* FeCo4Pt (space group P6/mmm), (10-10) surface, 6.9 Å film: r2SCAN meta-GGA surface energy σ 2.3 J m⁻²
* monoclinic Al₃Au₂Ba (110) surface (space group No. 12), film thickness 8.4 Å: MS0 (remark: doubtful: it includes the strain energy of another functional's geometry) surface energy σ 1.0 J m⁻²
* tetragonal Ge₂Pd₇Sc (100) surface (space group No. 139), film thickness 4.0 Å: r2SCAN meta-GGA surface energy σ 1.5 J m⁻²
* La2Sb (space group P4/nmm), (101) surface, 8.2 Å film: HSE06 hybrid DFT (remark: doubtful: it includes the strain energy of another functional's geometry) surface energy σ 0.9 J m⁻²
* Cu3Sn (space group Pm-3m), (111) surface, 6.6 Å film: rMS-RPBEl (remark: doubtful: it includes the strain energy of another functional's geometry) surface energy σ 0.7 J m⁻²
* hexagonal Al₂AsInP₂ (101̄0) surface (space group No. 186), film thickness 10.4 Å: DFT (PBEsol) surface energy σ 0.6 J m⁻²
* tetragonal BCaN₃Sr₂ (110) surface (space group No. 123), film thickness 7.8 Å: r2SCAN meta-GGA surface energy σ 0.6 J m⁻²
* Sc3Ni2Ga (space group P4/mmm), (101) surface, 12.0 Å film: r²SCAN+rVV10 surface energy σ 1.9 J m⁻²
* cubic NdP (001) surface (space group No. 225), film thickness 5.8 Å: HSEsol (remark: doubtful: it includes the strain energy of another functional's geometry) surface energy σ 0.7 J m⁻²
* cubic CaGeSr (110) surface (space group No. 216), film thickness 13.0 Å: PET-OMat-S+D3(BJ) (machine-learned potential) surface energy σ 0.7 J m⁻²
* GaAl2As3 (space group Pmn21), (010) surface, 12.1 Å film: optB88-vdW (remark: doubtful: it includes the strain energy of another functional's geometry) surface energy σ 0.9 J m⁻²
* trigonal InLa₂Pd₆ (101̄1) surface (space group No. 164), film thickness 11.6 Å: DFT (PBEsol) surface energy σ 1.2 J m⁻²
* trigonal BeHSbSr (112̄0) surface (space group No. 156), film thickness 16.8 Å: r2SCAN meta-GGA surface energy σ 0.8 J m⁻²
* tetragonal I₄SeTl₂ (101) surface (space group No. 139), film thickness 11.7 Å: DFT (PBEsol) surface energy σ 0.1 J m⁻²
* monoclinic BaIr₄La₈ (110) surface (space group No. 12), film thickness 12.3 Å: r2SCAN meta-GGA (remark: doubtful: it includes the strain energy of another functional's geometry) surface energy σ 0.9 J m⁻²
* hexagonal N₄NbW₂Zr (112̄0) surface (space group No. 187), film thickness 4.4 Å: MACE-MPA-0 (machine-learned potential) surface energy σ 1.6 J m⁻²
* orthorhombic Au₂CuNiSn₂ (100) surface (space group No. 71), film thickness 7.9 Å: r²SCAN+rVV10 (remark: doubtful: it includes the strain energy of another functional's geometry) surface energy σ 1.2 J m⁻²
* rhombohedral CdHg₃Se₂Te₂ (112̄0) surface (space group No. 160), film thickness 11.2 Å: MACE-MPA-0 (machine-learned potential) surface energy σ 0.1 J m⁻²
* Ir2CoAl4 (space group R-3m), (0001) surface, 6.6 Å film: optB86b-vdW (remark: doubtful: it includes the strain energy of another functional's geometry) surface energy σ 1.7 J m⁻²
* CdSn3Se4 (space group P4/mmm), (110) surface, 11.8 Å film: DFT (PBEsol) surface energy σ 0.2 J m⁻²
* orthorhombic Hf₃InTi₂ (010) surface (space group No. 65), film thickness 13.2 Å: r2SCAN meta-GGA surface energy σ 2.2 J m⁻²
* orthorhombic Cl₂H₂MgO (001) surface (space group No. 62), film thickness 16.9 Å: DFT (PBEsol) surface energy σ 0.9 J m⁻²
* rhombohedral AlBa₂GaPd₆ (112̄0) surface (space group No. 148), film thickness 13.3 Å: DFT (PBEsol) surface energy σ 1.1 J m⁻²
* orthorhombic GaTi₃ (100) surface (space group No. 59), film thickness 4.6 Å: MS-B86bl (remark: doubtful: it includes the strain energy of another functional's geometry) surface energy σ 2.0 J m⁻²